Calculated properties

[CHGNet 0.3.0 (machine-learned potential)] rhombohedral CsInI3 (R-3, rhombohedral), (0001) in-plane biaxial strain of -1.5%: elastic strain energy = 0.422 meV per atom, average in-plane stress (tensile positive) = -0.090 GPa
[PBEsol] hexagonal diplatinum silicide, shear strain of +3% between the [1-100] and [11-20] directions: density of states within about 0.2 eV of the Fermi energy = 0.202 states/eV per atom, elastic strain energy = 0.989 meV per atom, shear stress = 0.718 GPa